{"formula": "free-standing ZrO2 slab (parent phase: polar orthorhombic Pca21, orientation: (001), cation layers: 6)", "case": "polar axis: c, cell: 1x2 (53 Å²), adsorbates: OH⁻ (positive face) and H⁺ (negative face), pairs per cell: 2", "xc": "r2SCAN+rVV10", "remark": "the same calculation in HSE06 missed its lab check; sensitive to the arrangement of H; the k-mesh can miss a band edge", "ionization energy from the bulk VBM at the positive polar surface [eV]": 6.74, "ionization energy from the bulk VBM at the negative polar surface [eV]": 5.82}